DFT results

HSE06 gives the Ta interstitial (Ta<sub>i</sub>) in Si (charge +2, spin 3/2, about Td symmetry, nucleus: Si with 4 Si at 2.35 to 2.36 Å, 6.1 Å from the atom with the most spin, mean of 24 alike) (remark: sensitive to the k-mesh; the isotropic part lacks core polarization) a Fermi-contact hyperfine coupling a for silicon-29 of -1.73 MHz and a ²⁹Si dipolar hyperfine coupling T (A∥ = a<sub>iso</sub> + 2T) of -0.29 MHz.